Calculated properties

PBEsol on HSE06 geometries predicts that the complex formed by a Si vacancy and Li in an interstitial position in alpha-quartz silica in #154 (charge -2, spin 1/2, about C1 symmetry, nucleus: Si with 4 O at 1.60 to 1.64 Å, 1.6 Å from the atom with the most spin) (remark: HSE06, which gave the structure, may spread the hole too far) has a net spin on the atom (in its Voronoi cell) of 0.006 electrons.

HSE06 ΔSCF on r2SCAN geometries gives an O atom (neighbours Ga at 1.87 Å (which has 5 O), Zn at 1.96 Å (4 O), In at 2.10 Å (5 O)) in low-density a-InGaZnO$_4$ (ρ = 5.24 g/cm³) (defect-free quenched configuration #4) (remark: not checked against measurements; a learned potential made the glass) a core-level O 1s binding-energy shift (relative to its element's mean in the defect-free film) of -0.49 eV.

HISS gives a S-for-O substitution in baddeleyite-type hafnium oxide (oxygen site having 3 hafnium neighbours, mean distance 2.08 Å, excess of spin-up over spin-down worth 1 μB at charge +5 and 0 μB at charge +4) (remark: it has rearranged away from the named sites; one charge is never the lowest (negative U); the same atoms are lower as another defect; an unsure charge correction; such values missed their lab check) a vertical emission energy if radiative (electron capture at charge +5) of 4.30 eV.